DFT results

A surface Mo atom (bonded to H, 2 O and 10 Mo; 1.1 Å below the adsorbate-free surface's top heavy atom) beside reacted SiH3(NMe2) (split into C2H8NSi (on Mo and O) and H (on Mo)) on (110) surface of molybdenum with a 2×1 superstructure of oxygen in threefold hollows at half-monolayer coverage (surface concentration Γ = 0.89 nm⁻²) was studied in r²SCAN+rVV10 (remark: other products may be lower), where its internuclear distance of the molybdenum-hydrogen bond equals 2.07 angstrom, its d_min(Mo–O) equals 2.07 angstrom, its d_max(Mo–O) equals 2.10 angstrom, its Mo-Mo bond length (min) equals 2.60 angstrom and its Mo-Mo bond length (max) equals 3.21 angstrom.